Q: What does r²SCAN+rVV10, harmonic give for BaCs$_{2}$Te$_{2}$ (space group P$\bar{3}$m1, #164) (element: Ba)?
A: The frequency ω of the softest q = 0 optical phonon (r2SCAN with a dispersion correction, imaginary values given as negative) is 48 cm-1, the largest vibrational wavenumber at the Brillouin-zone centre (r2SCAN, LO shift omitted) is 94 cm-1, the minimum r2SCAN phonon frequency at cell-doubling zone-boundary points (negative if imaginary) is 23 cm-1, the r²SCAN minimum phonon frequency (negative if imaginary, otherwise set to 0) is 0 cm-1, the upper limit of the r2SCAN phonon spectrum is 123 cm-1 and the mean vibrational frequency from the r²SCAN functional is 67 cm-1.